We ran ωB97X-D3(BJ) on gaseous GeS⁺ (doublet, cation of: germanium monosulfide) and found that its distance between Ge and S is 2.148 Å.

We ran B3LYP-D4/C-PCM on the second transition state in the aqueous cleavage of the Ge-S bond of Ge(OH)3-SGeH3 (a cluster model of sulfur-passivated germanium) by OH⁻ (3 further explicit waters, etchant at 1 mol/L, associative path; at this point: Ge-S breaks) and found that its Ge(central)–S(leaving) bond length is 2.855 Å and its unsigned wavenumber of the imaginary mode is 102 cm⁻¹.